DFT results

When Ge on Al's site next to Zn on Al's site in α-Al2O3 [R-3c] (charge +1, spin 1/2, about C1 symmetry, nucleus: O with 3 Al at 1.87 to 1.94 Å and 1 Zn at 2.08 Å, 2.58 Å from the atom with the most spin) is calculated with r²SCAN on HSE06 geometries, the quadrupolar coupling constant χ of oxygen-17 is -3.18 MHz and the Voronoi spin population of the atom is 0.181 electrons. We ran r²SCAN on HSE06 geometries on a Ta(Hf)-Lu(Hf) pair in monoclinic HfO₂ (charge -1, spin 1/2, about C1 symmetry, nucleus: O with 1 Hf at 2.00 Å, 1 Ta at 2.02 Å and 1 Lu at 2.25 Å, 2.02 Å from the atom with the most spin) and found that its quadrupolar coupling constant χ of oxygen-17 is -1.67 MHz and its Voronoi spin population of the atom is 0.038 electrons. When a Sc(Zr)-N(O) pair in baddeleyite (ZrO₂) (charge -1, spin 1/2, on the O site with 4 Zr at a mean 2.21 Å, about C1 symmetry, nucleus: O with 3 Zr at 2.05 to 2.18 Å, 2.83 Å from the atom with the most spin) is calculated with r²SCAN on HSE06 geometries (remark: this charge is never the stable one), the quadrupolar coupling constant χ of oxygen-17 is -0.51 MHz and the Voronoi spin population of the atom is 0.031 electrons. We ran r²SCAN on HSE06 geometries on a Sc(Sn) center in rutile SnO₂ [P4₂/mnm] (charge 0, spin 1/2, about Cs symmetry, nucleus: O with 2 Sn at 2.03 to 2.05 Å and 1 Sc at 2.09 Å, 2.95 Å from the atom with the most spin, mean of 2 alike) and found that its quadrupolar coupling constant χ of oxygen-17 is 4.37 MHz and its Voronoi spin population of the atom is 0.042 electrons. We ran DD-PBE0 on HSE06 geometries on a Ni(Ge) center in rutile GeO₂ [P4₂/mnm] (charge -2, spin 1, about D2h symmetry, nucleus: O with 2 Ge at 1.81 Å and 1 Ni at 1.99 Å, 1.99 Å from the atom with the most spin, mean of 4 alike) (remark: the sign means little, as η is near 1) and found that its quadrupolar coupling constant χ of oxygen-17 is -7.21 MHz. We ran HSE06 hybrid DFT on Al on Hf's site next to N on O's site in HfZrO4 [Pc] (polar orthorhombic phase, Hf and Zr in alternate (001) planes, charge -1, spin 1/2, on the O site with 2 Hf and 1 Zr at a mean 2.11 Å, about C1 symmetry, nucleus: O with 1 Al at 1.99 Å, 1 Hf at 2.01 Å and 1 Zr at 2.14 Å, 2.64 Å from the atom with the most spin) (remark: this charge is never the stable one; the sign means little, as η is near 1) and found that its quadrupolar coupling constant χ of oxygen-17 is -1.59 MHz and its electric field gradient asymmetry parameter is 0.98. When Co on Ti's site in rutile TiO2 [P42/mnm] (charge 0, spin 1/2, about C1 symmetry, nucleus: O with 1 Co at 1.91 Å and 2 Ti at 1.93 to 2.00 Å, 1.91 Å from the atom with the most spin) is calculated with r²SCAN on HSE06 geometries (remark: a lower, rearranged state exists), the quadrupolar coupling constant χ of oxygen-17 is -4.83 MHz and the Voronoi spin population of the atom is 0.032 electrons. We ran r²SCAN on HSE06 geometries on a P(Si)-Hf(Si) pair in alpha-quartz SiO₂ [P3₂21] (charge 0, spin 1/2, about C1 symmetry, nucleus: O with 1 P at 1.58 Å and 1 Hf at 1.98 Å, 1.58 Å from the atom with the most spin) (remark: this charge is never the stable one) and found that its quadrupolar coupling constant χ of oxygen-17 is -5.40 MHz and its Voronoi spin population of the atom is 0.017 electrons.